## Al<sub>2</sub>La<sub>4</sub>O [I4/mmm, tetragonal], strained +2.4% in shear between [110] and [001]
HISS results
density of states within about 0.2 eV of the Fermi level: 0.462 states/eV per atom
energy relative to the unstrained cell: 1.074 meV/atom
shear stress: 0.476 GPa

## TaMnIr2 [Pmmm], at 8 GPa
DFT (PBEsol) results
remark: not the ground state
longest distance from Mn to its first shell of neighbours: 2.716 Å
change in volume: -2.631 %

## CuSrSeF [P4/nmm, tetragonal], -0.75% (001) biaxial strain
RS-DDH results
onset of strong absorption (10 per μm): 3.601 eV
reflectance at 589 nm: 16.84 %
refractive index at 589 nm: 2.392
extinction coefficient at 589 nm: 0.000
refractive index at 193 nm: 2.190
extinction coefficient at 193 nm: 1.227

## AlAgGeS<sub>4</sub> [I-4, tetragonal]
HSE06+BSE results
binding energy of the lowest direct exciton: 0.458 eV
reflectance at 589 nm: 19.54 %
refractive index at 589 nm: 2.585

## ordered cubic perovskite NbInPb<sub>2</sub>O<sub>6</sub>
hybrid DFT (HSE06) results
volume: 13.7 Å³/atom

## InZr<sub>4</sub>Hf [Cmmm, orthorhombic]
hybrid DFT (HSE06) results
formation energy: -0.12 eV/atom

## C6H14O5 [C2], at 3 GPa
rVV10 results
remark: without LO-TO splitting
highest zone-center phonon: 3204 cm-1

## Mg2Ir2Ga3 [C2/m], +2.4% biaxial strain in the (001) plane, other dimensions held
DFT (PBEsol) results
remark: doubtful
energy relative to the unstrained cell: 11.76 meV/atom

## HfSiGe<sub>2</sub>O<sub>8</sub> [C2/m, monoclinic]
MACE-MPA-0 (machine-learned potential) results
shear modulus (Hill average): 126.6 GPa
Young's modulus (Hill average): 317.8 GPa
Poisson's ratio (Hill average): 0.255
longitudinal speed of sound in a polycrystal: 7.574 km/s
transverse speed of sound in a polycrystal: 4.341 km/s
elastic Debye temperature: 669.0 K

## Re<sub>2</sub>W<sub>2</sub>Se<sub>5</sub>Te<sub>3</sub> [P3m1, trigonal]
rev-vdW-DF2 results
lattice constant a: 3.386 Å
lattice constant c: 26.70 Å
density: 9.507 g/cm³
mean distance to the nearest neighbour: 2.603 Å

## GdAuCu4 [F-43m]
hybrid DFT (HSE06) results
remark: doubtful
calculated band gap: 0.00 eV

## CaTlInPbI6 [R3]
TASK results
remark: doubtful
hole mass (harmonic mean over directions): 3.725 m_e

## TiSi [Cmmm, orthorhombic]
DFT (PBEsol) results
transverse speed of sound in a polycrystal: 3.570 km/s
elastic Debye temperature: 492.3 K

## CdSiP<sub>2</sub> chalcopyrite, uniaxial strain ε = -2.4% along [110]
r2SCAN0+SOC results
calculated smallest direct gap: 2.893 eV
lab value: unstrained CdSiP2 (chalcopyrite, I-42d): smallest direct gap 2.75 eV (300 K, electroreflectance)

## Hg<sub>3</sub>Zn<sub>2</sub>Te<sub>5</sub> [I-4m2, tetragonal], constrained to the Cd<sub>2</sub>Hg<sub>3</sub>Te<sub>5</sub> lattice
B3LYP results
calculated band gap: 0.55 eV

## Cu<sub>3</sub>Ni<sub>12</sub>Co [P4/mmm, tetragonal]
r2SCAN+rVV10 results
formation energy: 0.04 eV/atom

## AlGa<sub>3</sub>In<sub>4</sub>As<sub>8</sub> [P-4m2, tetragonal], uniaxial strain ε = +3% along [110]
WC results
calculated band gap: 0.00 eV

## ZnYAsO [P4/nmm, tetragonal]
DFT (PBEsol) results
volume: 16.7 Å³/atom

## SrLaZn2Si2 [Pmma]
TM results
remark: doubtful: it includes the strain energy of another functional's geometry
formation energy: -0.54 eV/atom

## 6H-SiC, strained +1.8% in shear between [11-20] and [1-100]
optB88-vdW results
calculated smallest direct gap: 3.234 eV
lab value: unstrained SiC (cubic, F-43m): smallest direct gap 6.0 eV (300 K)

## FeCo4Pt6Mn [Pmm2]
DFT (PBEsol) results
density: 15.88 g/cm³
mean distance to the nearest neighbour: 2.633 Å
lattice constant a: 2.679 Å
lattice constant b: 5.352 Å
lattice constant c: 11.06 Å
mean distance from the Mn site to its 12 nearest neighbours: 2.672 Å

## SrBaO<sub>2</sub> [P-6m2, hexagonal], uniaxial strain ε = +2% along [11-20]
rSCAN results
calculated band gap: 3.14 eV

## SnCd<sub>2</sub>PbS<sub>4</sub> [Pmmm, orthorhombic]
DFT (PBEsol) results
formation energy: -0.49 eV/atom

## Ti4N5 [I4/m]
DFT (r2SCAN) results
reflectance at 589 nm: 39.99 %
refractive index at 589 nm: 3.613
refractive index at 193 nm: 2.181
extinction coefficient at 193 nm: 1.973